Calculated properties

We ran HSE06 on BaMgB2O5 (space group C2) (-0.5% biaxial strain in the (100) plane) and found that its longest Ba bond length in the first coordination shell is 3.062 Å and its out-of-plane strain ε_⊥ for the (100) orientation is 0.368 %.
We ran HSE06 on orthorhombic barium zinc oxide (BaZnO2) (space group Cmcm) and found that its longest Ba bond length in the first coordination shell is 2.777 Å.
We ran r²SCAN on orthorhombic barium copper oxide BaCu3O4 (space group Cmmm) (under biaxial strain of +3% in the (010) plane) and found that its longest Ba bond length in the first coordination shell is 2.866 Å and its out-of-plane strain ε_⊥ for the (010) orientation is -1.428 %.
We ran r²SCAN on BaSi6N8O (space group Imm2) (-1.2% biaxial strain in the (001) plane) and found that its longest Ba bond length in the first coordination shell is 2.804 Å and its out-of-plane strain ε_⊥ for the (001) orientation is 0.520 %.
We ran r²SCAN on monoclinic thallium barium tin telluride Tl2BaSn2Te4 (space group C2/m) (uniaxial [010] strain of -1.5%) and found that its longest Ba bond length in the first coordination shell is 3.494 Å and its average lateral strain is 0.418 %.
We ran r²SCAN on orthorhombic Ba2GeSe4 (space group Ama2) and found that its longest Ba bond length in the first coordination shell is 3.878 Å.
When orthorhombic ZnBaTe2O7 (space group Ama2) is calculated with HSE06, the longest Ba bond length in the first coordination shell is 3.039 Å.
We ran r²SCAN on Ba4SiGeS4Se4 (space group Pm) (+1.5% uniaxial strain along [010]) and found that its longest Ba bond length in the first coordination shell is 4.167 Å and its average lateral strain is -0.363 %.
When monoclinic barium bismuth niobium oxide Ba2BiNbO6 (space group C2/m) (uniaxial [001] strain of +0.8%) is calculated with r²SCAN, the longest Ba bond length in the first coordination shell is 2.844 Å and the average lateral strain is -0.258 %.
We ran r²SCAN on orthorhombic intermetallic Ba2Au2Sn (space group Immm) (under biaxial strain of +1.5% in the (100) plane) and found that its longest Ba bond length in the first coordination shell is 4.198 Å and its out-of-plane strain ε_⊥ for the (100) orientation is -1.352 %.
We ran r²SCAN on Ba4SSe3 (space group Cmmm) and found that its longest Ba bond length in the first coordination shell is 3.332 Å.
When monoclinic barium copper silver oxide Ba2Cu3AgO4 (space group C2/m) (P = 3 GPa) is calculated with HSE06, the longest Ba bond length in the first coordination shell is 2.926 Å and the change in cell volume is -4.378 %.
We ran r²SCAN on monoclinic barium molybdenum oxide Ba3MoO6 (space group C2/m) (under biaxial strain of -1% in the (010) plane) and found that its longest Ba bond length in the first coordination shell is 2.720 Å and its out-of-plane strain ε_⊥ for the (010) orientation is 1.017 %.
We ran r²SCAN on monoclinic barium calcium tungsten oxide (Ba2CaWO6) (space group C2/m) (uniaxial [001] strain of -1%) and found that its longest Ba bond length in the first coordination shell is 3.155 Å and its average lateral strain is 0.296 %.
We ran r²SCAN on BaCu4As2 (space group Cmmm) (+1.2% biaxial strain in the (100) plane) and found that its longest Ba bond length in the first coordination shell is 3.796 Å and its out-of-plane strain ε_⊥ for the (100) orientation is -0.729 %.
We ran r²SCAN on monoclinic barium silver titanium fluoride BaAg2TiF8 (space group P2/m) (P = 8 GPa) and found that its longest Ba bond length in the first coordination shell is 2.716 Å and its change in cell volume is -14.18 %.